crystal	symmetry	system	functional	remark	result
SnPbTe$_{2}$	P4/mmm	bismuth on the tellurium site (next to 2 Pb and 4 Sn), 1-in-16 replacement	vdW-DF2	-	theoretical energy separation between the highest filled and lowest empty states 0.000 eV
In$_{3}$GaN$_{4}$	P$\bar{4}$3m	carbon on the nitrogen site, with 6.25% carbon	rSCAN	-	theoretical energy separation between the highest filled and lowest empty states 0.000 eV
MoW$_{3}$Se$_{6}$Te$_{2}$	P3m1	arsenic on the selenium site (site 1 of 6), 1-in-18 replacement	DFT (PBE)	-	theoretical energy separation between the highest filled and lowest empty states 0.000 eV
K$_{4}$Br$_{3}$Cl	Im$\bar{3}$m	oxygen on the bromine site, 1-in-12 replacement	r2SCAN0	-	theoretical energy separation between the highest filled and lowest empty states 4.959 eV; total spin magnetic moment of the cell 1 Bohr magnetons; max. atomic spin moment m$_{s}$ 0.972 Bohr magnetons
In$_{3}$P$_{2}$Sb	P3m1	+2% biaxial strain in the (0001) plane ({111} of the parent cubic lattice)	DFT (PBE)	-	theoretical energy separation between the highest filled and lowest empty states 0.000 eV
Sn$_{2}$GeSi$_{5}$	R3m	phosphorus on the silicon site (site 5 of 5), 1-in-20 replacement	DFT (PBEsol)	-	theoretical energy separation between the highest filled and lowest empty states 0.000 eV
Mo$_{2}$SSe$_{3}$	P3m1	neutral molybdenum monovacancy (next to 3 S and 3 Se), supercell of 24 atoms	PBE+D3(BJ)	-	theoretical energy separation between the highest filled and lowest empty states 0.000 eV
Ga$_{4}$InP$_{2}$As$_{3}$	R3m	lead on the indium site, 1-in-4 replacement	WC	-	theoretical energy separation between the highest filled and lowest empty states 0.000 eV
MoWS$_{4}$	P$\bar{6}$m2	antimony on the molybdenum site, doped with 25% antimony and biaxially strained by +2.25% in the (0001) plane	HSE06 hybrid DFT	-	theoretical energy separation between the highest filled and lowest empty states 0.000 eV
Ge$_{5}$Si$_{3}$	P3m1	neutral germanium monovacancy (site 5 of 5), supercell of 32 atoms	HSEsol	doubtful: the moment doesn't fit the electron count, so bands are partly filled on this k-mesh	theoretical energy separation between the highest filled and lowest empty states 0.000 eV; total spin magnetic moment of the cell 0.500 Bohr magnetons; max. atomic spin moment m$_{s}$ 0.089 Bohr magnetons
SnGe$_{4}$Si	P3m1	-	r2SCAN meta-GGA	-	theoretical energy separation between the highest filled and lowest empty states 0.000 eV
Se$_{2}$S$_{7}$	P1	arsenic on the selenium site (site 2 of 2), with 25% arsenic	HSE06@PBE	-	theoretical energy separation between the highest filled and lowest empty states 0.973 eV; total spin magnetic moment of the cell 1 Bohr magnetons; max. atomic spin moment m$_{s}$ 0.239 Bohr magnetons
MoWSTe$_{3}$	P3m1	neutral molybdenum monovacancy, supercell of 24 atoms	rVV10	doubtful: the moment doesn't fit the electron count, so bands are partly filled on this k-mesh	theoretical energy separation between the highest filled and lowest empty states 0.000 eV
bronze-phase TiO$_{2}$	-	nitrogen on the oxygen site (site 3 of 4), with 3.12% nitrogen	r2SCAN meta-GGA	-	theoretical energy separation between the highest filled and lowest empty states 1.208 eV
GaSc$_{5}$N$_{6}$	P$\bar{3}$m1	neutral fluorine interstitial, supercell of 48 atoms	r2SCAN meta-GGA	-	theoretical energy separation between the highest filled and lowest empty states 0.000 eV
corundum-type In$_{2}$O$_{3}$	R$\bar{3}$c	nitrogen on the oxygen site, with 16.7% nitrogen	DFT (PBEsol)	-	theoretical energy separation between the highest filled and lowest empty states 0.097 eV
InSc$_{3}$YN$_{5}$	I4mm	germanium on the nitrogen site (next to 2 Sc and 4 Y), 1-in-25 replacement	r2SCAN meta-GGA	-	theoretical energy separation between the highest filled and lowest empty states 0.000 eV
Ga$_{6}$P$_{3}$AsSb$_{2}$	Pm	neutral lithium interstitial, supercell of 24 atoms	DFT (PBE)	-	theoretical energy separation between the highest filled and lowest empty states 0.000 eV
chalcopyrite CuInS2	I-42d	-	DFT (PBEsol)	-	theoretical energy separation between the highest filled and lowest empty states 0.000 eV
SnZrSSe$_{3}$	P3m1	arsenic on the selenium site (site 2 of 3), 1-in-12 doping, with -1% equibiaxial strain parallel to (0001)	DFT-LDA	-	theoretical energy separation between the highest filled and lowest empty states 0.000 eV
AlIn$_{4}$Sb$_{5}$	Cm	neutral indium monovacancy (site 1 of 4), supercell of 30 atoms	DFT (PBEsol)	doubtful: the moment doesn't fit the electron count, so bands are partly filled on this k-mesh	theoretical energy separation between the highest filled and lowest empty states 0.000 eV
YPtBi	F-43m	-	RPBE	-	theoretical energy separation between the highest filled and lowest empty states 0.000 eV
SnSi3Ge4	Pmm2	-	DFT (PBEsol)	-	theoretical energy separation between the highest filled and lowest empty states 0.132 eV
ZrHfSi$_{2}$S$_{2}$	P4mm	-	HSE06 hybrid DFT	-	theoretical energy separation between the highest filled and lowest empty states 0.031 eV
Pb$_{5}$SnS$_{4}$Se$_{2}$	P2/m	neutral tin-on-selenium antisite (site 1 of 2), supercell of 24 atoms	DFT (PBEsol)	-	theoretical energy separation between the highest filled and lowest empty states 0.000 eV
In$_{2}$PSb	P$\bar{4}$m2	tin on the indium site, with 12.5% tin	DFT (PBE)	-	theoretical energy separation between the highest filled and lowest empty states 0.000 eV
Al$_{3}$GaIn$_{3}$As$_{7}$	Cm	sulfur on the arsenic site (site 3 of 7), 1-in-21 replacement	PBE+D3(BJ)	-	theoretical energy separation between the highest filled and lowest empty states 0.000 eV
HfZr2Se6	P-3m1	neutral Zr vacancy, 36-atom cell	PBE+D3(BJ)	doubtful: the moment doesn't fit the electron count, so bands are partly filled on this k-mesh	theoretical energy separation between the highest filled and lowest empty states 0.000 eV
SrCu2O2	I41/amd	N substituting for O, 25% N	PBEsol0	-	theoretical energy separation between the highest filled and lowest empty states 1.447 eV; total spin magnetic moment of the cell 0.999 Bohr magnetons; max. atomic spin moment m$_{s}$ 0.399 Bohr magnetons
In$_{2}$SrAs$_{2}$	P6$_{3}$/mmc	silicon on the arsenic site, 1-in-12 replacement	r2SCAN meta-GGA	doubtful: the moment doesn't fit the electron count, so bands are partly filled on this k-mesh	theoretical energy separation between the highest filled and lowest empty states 0.000 eV
K$_{3}$SbSe$_{4}$	R3c	-	HSE06@PBE	-	theoretical energy separation between the highest filled and lowest empty states 2.316 eV
CdHgSeTe	P3m1	neutral F interstitial, 36-atom cell	r2SCAN meta-GGA	-	theoretical energy separation between the highest filled and lowest empty states 0.000 eV